First-principles data

formula & symmetry & functional & result \\
\hline
thallium fluoroberyllate & Pnma & HSE06 & calculated least direct gap 5.51 eV; calculated band gap with spin-orbit coupling 5.14 eV; calculated least direct gap with spin-orbit coupling 5.23 eV \\
Ba2PaO3N & Immm & r²SCAN & electron mass (along a) 0.51 m_e; electron mass (along b) 0.58 m_e; electron mass (along c) 0.72 m_e \\
Ag₂AuCa₅ & I4/mcm & r²SCAN & mean Bader basin volume (Ca) 17.5 Å³; mean Bader basin volume (Ag) 40.6 Å³; mean Bader basin volume (Au) 58.0 Å³ \\
Ge₂Ir₂La & I4/mmm & r²SCAN & mean Bader charge (La) 1.59 e; mean Bader charge (Ir) -0.88 e; mean Bader charge (Ge) 0.09 e \\